Task: estimate the DFT (PBEsol) result for the Pt-Hg compound PtHg2 [P4/mmm] (+3% [110] uniaxial strain) (remark: doubtful).
Answer: mean Fermi velocity ⟨vF⟩ 9.217 10⁵ m/s

Q: What does DFT (PBE) give for PtCoOSe [R3m] (+1.5% [1-100] uniaxial strain)?
A: The mean Fermi velocity ⟨vF⟩ is 3.135 10⁵ m/s, the strain energy is 0.969 meV/atom and the applied uniaxial stress (σ > 0 for tension) is 1.613 GPa.

Q: What does DFT (PBE) give for PtP2 [P-3m1] (remark: doubtful)?
A: The mean Fermi velocity ⟨vF⟩ is 9.167 10⁵ m/s.

Task: estimate the DFT-LDA result for the thorium silicide ThSi [P6_3/mmc] (-3% [0001] uniaxial strain).
Answer: mean Fermi velocity ⟨vF⟩ 2.429 10⁵ m/s and applied uniaxial stress (σ > 0 for tension) -6.075 GPa

Task: estimate the RPBE result for the tungsten arsenide WAs [P6_3mc] (remark: doubtful).
Answer: mean Fermi velocity ⟨vF⟩ 3.480 10⁵ m/s

Q: What does MS2 give for CeMg [Pm-3m]?
A: The mean Fermi velocity ⟨vF⟩ is 0.873 10⁵ m/s.

Task: estimate the DFT (PBEsol) result for the zirconium nitride ZrN [P6_3/mmc] (-3% isotropic strain within the (0001) plane) (remark: doubtful).
Answer: mean Fermi velocity ⟨vF⟩ 4.955 10⁵ m/s

Experiment gives MnTe (P63/mmc) an ordered moment of 5 μB (NiAs type, for Mn).
Task: estimate the DFT-LDA result for the manganese telluride MnTe [P6_3/mmc].
Answer: mean Fermi velocity ⟨vF⟩ 3.330 10⁵ m/s and maximum site-projected spin moment 4.182 μB

Task: estimate the DFT (PBE) result for L12 LaPd3 [Pm-3m].
Answer: mean Fermi velocity ⟨vF⟩ 7.283 10⁵ m/s

Task: estimate the DFT (PBE) result for Eu2PtAu [Fm-3m] (+2.4% biaxial strain in the (001) plane).
Answer: mean Fermi velocity ⟨vF⟩ 2.462 10⁵ m/s and maximum site-projected spin moment 6.715 μB

Task: estimate the DFT (PBEsol) result for the Ag-In-Sn compound Ag2InSn [P4/mmm] (+3% isotropic strain within the (001) plane) (remark: doubtful).
Answer: mean Fermi velocity ⟨vF⟩ 10.55 10⁵ m/s and strain energy 8.520 meV/atom

Task: estimate the DFT (r2SCAN) result for the Ni-Cu compound NiCu [Pm-3m].
Answer: mean Fermi velocity ⟨vF⟩ 2.266 10⁵ m/s and maximum site-projected spin moment 0.247 μB

Task: estimate the optB88-vdW result for HfMoN2 [P-3m1] (+0.75% uniaxial strain along [1-100]) (remark: doubtful).
Answer: mean Fermi velocity ⟨vF⟩ 3.426 10⁵ m/s

Task: estimate the DFT (PBE) result for the Co-Ag compound CoAg [P-6m2].
Answer: mean Fermi velocity ⟨vF⟩ 3.372 10⁵ m/s, spin polarisation near the Fermi level -70.44 % and maximum site-projected spin moment 1.831 μB

Q: What does DFT (PBE) give for the zirconium vanadium silicide ZrVSi2 [Pmmm] (lattice fixed to that of ZrHfSi2) (remark: doubtful)?
A: The mean Fermi velocity ⟨vF⟩ is 3.367 10⁵ m/s.

Task: estimate the DFT (r2SCAN) result for B1 InP (remark: doubtful).
Answer: mean Fermi velocity ⟨vF⟩ 7.122 10⁵ m/s